monoclinic hafnia, Ag_i center, overall spin moment 1 μB when the defect charge is +2, 0 μB when it is +1
functional: HISS
remark: such values missed their lab check
reorganization energy in charge state +2, from the optimized geometry of charge state +1: 1.59 eV
reorganization energy in charge state +1, from the optimized geometry of charge state +2: 1.61 eV